Al(CH3CH(CH2)CH3)(CH2CHCH2) adsorbed at the Al/Ni-terminated (110) face of NiAl
functional: rev-vdW-DF2
shortest Al–Ni bond length between adsorbate and surface: 2.46 Å
shortest adsorbate-surface Al-Al bond length: 2.90 Å
shortest C–Al bond length between adsorbate and surface: 2.33 Å
d_max(Al-C) within the adsorbate: 2.10 Å
longest carbon-carbon bond length in the adsorbate: 1.54 Å

AlCl2* on Ni(111)
functional: rev-vdW-DF2
remark: some starts fell apart, so it may be short-lived
shortest Al–Ni bond length between adsorbate and surface: 2.36 Å
shortest Cl–Ni bond length between adsorbate and surface: 2.35 Å
d_max(Al-Cl) within the adsorbate: 2.26 Å